Computed values

## FeGa2GeO6 [C2/c]
r2SCAN+U results
electric field gradient V$_{zz}$ at Fe: 16.9 ×10²¹ V/m²
η$_{Q}$(Fe): 0.13
electric field gradient V$_{zz}$ at Ga: -5.57 ×10²¹ V/m²
η$_{Q}$(Ga): 0.82
magnitude of the Ga quadrupole coupling constant: 23.0 MHz
highest NQR transition frequency for Ga: 12.7 MHz

## orthorhombic BaPdO$_{2}$ [#63]
r2SCAN results
electric field gradient V$_{zz}$ at Ba: -20.5 ×10²¹ V/m²
η$_{Q}$(Ba): 0.74
magnitude of the Ba quadrupole coupling constant: 117 MHz
highest NQR transition frequency for Ba: 63.8 MHz
electric field gradient V$_{zz}$ at O: -11.4 ×10²¹ V/m²
η$_{Q}$(O): 0.01

## monoclinic Rb$_{2}$Zn$_{2}$O$_{3}$ [#12]
r2SCAN results
electric field gradient V$_{zz}$ at Rb: -7.57 ×10²¹ V/m²
η$_{Q}$(Rb): 0.67
magnitude of the Rb quadrupole coupling constant: 24.4 MHz
highest NQR transition frequency for Rb: 13.1 MHz
electric field gradient V$_{zz}$ at Zn: 6.38 ×10²¹ V/m²
η$_{Q}$(Zn): 0.43

## Rb2KBiF6 [Fm-3m, no. 225]
r2SCAN results
electric field gradient V$_{zz}$ at Rb: 0.00 ×10²¹ V/m²
electric field gradient V$_{zz}$ at K: 0.00 ×10²¹ V/m²
electric field gradient V$_{zz}$ at Bi: 0.00 ×10²¹ V/m²
electric field gradient V$_{zz}$ at F: 2.76 ×10²¹ V/m²
η$_{Q}$(F): 0.00

## YCrPaO6 [P312]
r2SCAN results
electric field gradient V$_{zz}$ at Y: 7.95 ×10²¹ V/m²
η$_{Q}$(Y): 0.00
electric field gradient V$_{zz}$ at Cr: 8.88 ×10²¹ V/m²
η$_{Q}$(Cr): 0.00
magnitude of the Cr quadrupole coupling constant: 32.2 MHz
highest NQR transition frequency for Cr: 16.1 MHz

## tetragonal Zr$_{2}$Pd$_{2}$Sn [#127]
r2SCAN results
electric field gradient V$_{zz}$ at Zr: 7.20 ×10²¹ V/m²
η$_{Q}$(Zr): 0.78
magnitude of the Zr quadrupole coupling constant: 30.6 MHz
highest NQR transition frequency for Zr: 8.39 MHz
electric field gradient V$_{zz}$ at Pd: -5.78 ×10²¹ V/m²
η$_{Q}$(Pd): 0.95

## orthorhombic Sc$_{2}$MgIr$_{2}$ [#71]
r2SCAN results
electric field gradient V$_{zz}$ at Sc: -3.07 ×10²¹ V/m²
η$_{Q}$(Sc): 0.26
magnitude of the Sc quadrupole coupling constant: 16.4 MHz
highest NQR transition frequency for Sc: 3.48 MHz
electric field gradient V$_{zz}$ at Mg: 3.71 ×10²¹ V/m²
η$_{Q}$(Mg): 0.58

## monoclinic Y$_{2}$ScIn$_{3}$Se$_{6}$ [#12]
r2SCAN+rVV10 results
electric field gradient V$_{zz}$ at Y: 0.79 ×10²¹ V/m²
η$_{Q}$(Y): 0.63
electric field gradient V$_{zz}$ at Sc: 0.53 ×10²¹ V/m²
η$_{Q}$(Sc): 0.50
magnitude of the Sc quadrupole coupling constant: 2.81 MHz
highest NQR transition frequency for Sc: 0.586 MHz